Simulation summary

Zn2BiLi3O6 (space group C2/m, monoclinic) | r2SCAN+rVV10 | magnetization M 0.00 μ_B/atom
Cd2BeSiO4 (space group I-42m) | DFT-PBEsol | magnetization M 0.00 μ_B/atom
IrBe4Al (space group F-43m), (331) surface | DFT-r2SCAN (remark: may be polar) | surface energy per unit area 2.69 J m-2
Ga3Al2O10As(0001) slab (space group R-3, rhombohedral) | r2SCAN+rVV10 | ionization energy (IE) calculated with a semilocal XC functional 9.66 eV | electron affinity Eea calculated with a semilocal XC functional 7.00 eV
SnAl2BeN4(010) slab (space group Cm, monoclinic) | DFT-r2SCAN | surface energy per unit area 2.45 J m-2
Cu2SrO4 (space group Fmmm, orthorhombic) | DFT-HSE06 | E_form -1.22 eV per atom
Ti2CoMgO6 (space group R3, rhombohedral) | DFT-HSE06 | E_form -2.82 eV per atom
GaPt2Pa (space group Pnma, orthorhombic), without spin polarization | DFT-r2SCAN | mass per unit volume 15.42 g/cm^3 | cohesive energy (E_coh) 6.09 eV per atom | DOS at the Fermi level 0.635 per eV per atom